SevenNet-0 (machine-learned potential) gives Hf3Ta2WN6 (P-6) a polycrystalline shear modulus in the Voigt-Reuss-Hill approximation of 61.44 GPa, a Young's modulus (Voigt–Reuss–Hill average) of 170.5 GPa, a C11 of 291.6 GPa, a C12 of 195.1 GPa, a C13 of 225.2 GPa and a C33 of 479.6 GPa.

PBE0@PBE gives In3Al2GaP3As3 (010) (Cm) (t_film = 6.1 Å) a calculated band gap of 1.7 eV.

DFT-PBEsol gives B1 LiCl (110) (t_film = 10.7 Å) a mean nearest-neighbor separation of 2.409 angstrom, a film thickness measured between the outermost atomic centers of 9.038 angstrom and a minimum interatomic distance of 2.348 angstrom.

optB88-vdW predicts that W2MoSi6 (110) (I4/mmm) (t_film = 4.5 Å) (remark: doubtful: it includes the strain energy of another functional's geometry) has a surface energy γ of 2.3 J/m².

SevenNet-l3i5 (machine-learned potential) predicts that InScZnO4 (R3m) has a volume per atom of 13 Å³ per atom.

DFT-r2SCAN gives the point defect O_N (next to 1 In, 3 Sc and 2 Y) in YSc2InN4 (P2/m) (doped with 25% oxygen) a length of lattice vector a of 5.701 angstrom, a b lattice parameter of 3.262 angstrom, a c lattice constant of 5.764 angstrom, an average nearest-neighbor distance at the 6-coordinate dopant site of 2.362 angstrom and a change in average atomic volume of -0.655 %.

DFT-PBE gives ordered Ta0.5Nb0.5N (100) (Imm2) (t_film = 8.8 Å) a work function of 4.3 eV.

optB88-vdW predicts that C substituting for N (next to 6 Hf) in Hf3TiN4 (R-3m) (25% C) has a DOS near EF (about ±0.4 eV) of 0.312 states/eV per atom.

Experiment gives unstrained BaSe (phase not stated) a band gap of 3.42 eV (2 K, indirect, X-Γ). DFT (LDA) gives BaSe (I4/mmm) (under -0.75% of biaxial strain in the (001) plane) a calculated largest gap near EF of 2.107 eV and a calculated ε(lowest unoccupied) − ε(highest occupied) of 2.107 eV.

In experiments on Co (Fm-3m), the mean surface energy is 1.95 J/m² (solid-vapour, near melting point). MACE-MPA-0 (machine-learned potential) gives the (0001) surface of dhcp Co (P63/mmc) (6.0 Å film) a surface energy γ of 2.2 J/m².

optB86b-vdW predicts that the point defect Ca_Sr in cubic SrTiO3 (Pm-3m) (1 out of 8) (remark: doubtful: it includes the strain energy of another functional's geometry) has a ΔE_sub of 0.4 eV.

DFT-PBEsol gives Mg2ZnS3 (P-3m1) a calculated band gap of 1.5 eV.

revPBE gives HfNi4As2 (001) (P42/mnm) (t_film = 7.5 Å) a calculated band gap of 0.0 eV.

PW91 predicts that SnSiGe2 (P-4m2) has a DOS near EF (about ±0.4 eV) of 0.052 states/eV per atom and a formation energy referenced to the F-43m phases of SiGe and SnGe of 45.12 meV atom⁻¹.

DFT-PBE predicts that ordered Sn0.6Si0.4 (R-3m) has a DOS near EF (about ±0.4 eV) of 0.068 states/eV per atom.

DFT-PBEsol predicts that Fe2CoNi2 (110) (I4mm) (t_film = 6.9 Å) has a surface energy γ of 2.7 J/m².